First-principles data

## Si8Sr3Y (space group R32, #155)
SevenNet-0 (machine-learned potential) results
energy of formation: -0.4 eV/atom

## HfO6Sr2Ti (space group P4/mmm, #123)
DFT-PBEsol results
remark: doubtful: it includes the strain energy of another functional's geometry
energy of formation: -3.5 eV/atom

## SSb2Te2 (space group R3m, #160)
PBEsol+D3(BJ) results
energy of formation: -0.2 eV/atom

## Ba3CaSi8 (space group Cmmm, #65)
SevenNet-l3i5 (machine-learned potential) results
energy of formation: -0.3 eV/atom